Simulation summary

1. amorphous indium gallium zinc oxide with an atomic ratio of In:Ga:Zn = 1:2:1, Zn atom (bonded to 4 O; 2.92 Å from the defect) at an O vacancy with one H 3.9 Å away (charge -1; as H on metal; the missing O was bonded to 2 Ga and 1 Zn; the metals nearest to the vacant site are Ga at 1.3 Å, Ga at 2.1 Å, In at 2.1 Å, Ga at 3.3 Å and Ga at 3.4 Å): HSE06 on r2SCAN geometries (remark: such values missed their lab check; a learned potential made the glass; metals trap two of the electrons, and in HSE06 such forms are almost never as stable as charge +1) ⁶⁷Zn quadrupolar coupling constant C_Q -25.0 MHz